| crystal | space group | system | functional | γ_surf [J/m²] |
|---|---|---|---|---|
| InGa2BAs4 | R3m | (11-20) surface, 9.8 Å film | DFT-r2SCAN | 0.41 |